{"compound": "monoclinic ordered PbTe0.5Se0.25S0.25", "space_group": "P2/m, monoclinic", "method": "r²SCAN with spin–orbit coupling", "SOC-induced valence-band spin splitting [meV]": 0.00, "k-linear spin-splitting coefficient of the valence band [eV Å]": 0.00, "spin splitting of the conduction band [meV]": 0.00, "conduction-band spin-splitting constant α [eV Å]": 0.00}